DFT results

CaLaAgSi3 (space group #69), substitutional arsenic impurity at the silicon site (site 1 of 2), 1 of 12 replaced by optB88-vdW → density of states within about 0.4 eV of the Fermi level 0.363 states/eV per atom